crystal	system	functional	remark	result
amorphous phase of In-Ga-Zn-O with 4:2:3 cation stoichiometry	Ga atom (bonded to 4 O and 1 H; to 5 O without the defect; 1.98 Å from the defect) at an O vacancy holding one H (charge +1; as H on metal; the missing O was bonded to 2 In and 2 Ga; nearest metals Ga at 1.8 Å, Ga at 2.1 Å, In at 2.5 Å, In at 2.5 Å and Zn at 3.2 Å)	LAK on r2SCAN geometries	such values missed their lab check; a learned potential made the glass	⁷¹Ga quadrupole coupling C_Q (eQV_zz/h) 22.0 MHz
low-density non-crystalline InGaZnO₄ (mass density 4.75 g/cm³)	Ga atom (bonded to 4 O; 3.00 Å from the defect) at an O vacancy holding one H (charge -1; as H on metal; the missing O was bonded to 1 In, 1 Ga and 1 Zn; nearest metals In at 2.0 Å, Zn at 2.0 Å, Ga at 2.0 Å, Ga at 3.0 Å and Zn at 3.7 Å)	r2SCAN	such values missed their lab check; a learned potential made the glass; it may ionize in a larger cell; metals trap two of the electrons, and in HSE06 such forms are almost never as stable as charge +1	⁷¹Ga quadrupole coupling C_Q (eQV_zz/h) -13.7 MHz; η_Q 0.63
a-GaZnO (Ga:Zn = 1:2)	Ga atom (with a share of the trapped electrons; neighbours O at 1.86, 1.88 and 2.12 Å; nearest metal Zn at 2.49 Å; 1.48 Å from the defect) at an O vacancy (charge 0; the missing O was bonded to 1 Ga and 2 Zn; nearest metals Zn at 1.4 Å, Ga at 1.5 Å, Zn at 2.2 Å, Ga at 3.2 Å and Ga at 3.5 Å)	r2SCAN	such values missed their lab check; a learned potential made the glass	⁷¹Ga quadrupole coupling C_Q (eQV_zz/h) 29.8 MHz; η_Q 0.75
amorphous phase of In-Ga-Zn-O with 2:1:1 cation stoichiometry	Ga atom (bonded to 4 O at 1.80 to 1.91 Å) (the lower in coupling of 2 such), quenched structure 1, no defects	LAK on r2SCAN geometries	such values missed their lab check; a learned potential made the glass	⁷¹Ga quadrupole coupling C_Q (eQV_zz/h) 16.3 MHz
a-InGaO (In:Ga = 3:1)	Ga atom (bonded to 4 O; 2.89 Å from the defect) at an O vacancy holding two H (charge 0; as two H on metals; the missing O was bonded to 1 In and 2 Ga; nearest metals Ga at 1.8 Å, In at 2.2 Å, Ga at 2.5 Å, Ga at 2.9 Å and Ga at 3.5 Å)	HSE06 on r2SCAN geometries	such values missed their lab check; a learned potential made the glass	⁷¹Ga quadrupole coupling C_Q (eQV_zz/h) 11.5 MHz
glassy Ga₂O₃	Ga atom (bonded to 4 O; 3.64 Å from the defect) at an O vacancy holding two H (charge 0; as two H on metals; the missing O was bonded to 4 Ga; nearest metals Ga at 1.8 Å, Ga at 2.1 Å, Ga at 2.2 Å, Ga at 2.3 Å and Ga at 3.2 Å)	HSE06 on r2SCAN geometries	such values missed their lab check; a learned potential made the glass	⁷¹Ga quadrupole coupling C_Q (eQV_zz/h) -19.0 MHz
amorphous phase of In-Ga-Zn-O with 1:3:2 cation stoichiometry	Ga atom (bonded to 4 O at 1.81 to 1.86 Å), quenched structure 4, no defects	r2SCAN with semicore states	such values missed their lab check; a learned potential made the glass	⁷¹Ga quadrupole coupling C_Q (eQV_zz/h) 17.6 MHz
a-GaZnO (Ga:Zn = 2:1)	Ga atom (bonded to 4 O at 1.82 to 1.98 Å), quenched structure 2, no defects	LAK on r2SCAN geometries	such values missed their lab check; a learned potential made the glass	⁷¹Ga quadrupole coupling C_Q (eQV_zz/h) 27.1 MHz
amorphous phase of In-Ga-Zn-O with 1:4:1 cation stoichiometry	Ga atom (neighbours O at 1.82, 1.86, 1.86 and 1.92 Å; nearest metal Ga at 3.06 Å; 2.2 Å from the defect) at an O vacancy (charge +2; the missing O was bonded to 3 Ga; nearest metals Ga at 2.0 Å, Ga at 2.1 Å, Ga at 2.2 Å, Ga at 2.9 Å and Ga at 3.5 Å)	LAK on r2SCAN geometries	such values missed their lab check; a learned potential made the glass; includes a lasting rearrangement of the glass	⁷¹Ga quadrupole coupling C_Q (eQV_zz/h) 28.7 MHz; η_Q 0.23
amorphous In-Ga-Zn oxide (In:Ga:Zn = 2:3:1)	Ga atom (bonded to 4 O; 3.00 Å from the defect) at an O vacancy holding two H (charge 0; as two H on metals; the missing O was bonded to 1 In and 2 Ga; nearest metals Ga at 1.8 Å, In at 2.1 Å, Ga at 2.5 Å, Zn at 3.3 Å and Ga at 3.4 Å)	HSE06 on r2SCAN geometries	such values missed their lab check; a learned potential made the glass	⁷¹Ga quadrupole coupling C_Q (eQV_zz/h) -23.0 MHz
amorphous phase of In-Ga-Zn-O with 2:2:1 cation stoichiometry	Ga atom (bonded to 4 O at 1.80 to 1.89 Å) (the higher in coupling of 2 such), quenched structure 4, no defects	r2SCAN	such values missed their lab check; a learned potential made the glass	⁷¹Ga quadrupole coupling C_Q (eQV_zz/h) -16.6 MHz; η_Q 0.58
amorphous Ga-Zn oxide (Ga:Zn = 5:1)	Ga atom (bonded to 4 O at 1.85 to 1.89 Å), defect-free, quenched sample 1	LAK on r2SCAN geometries	such values missed their lab check; a learned potential made the glass	⁷¹Ga quadrupole coupling C_Q (eQV_zz/h) -14.0 MHz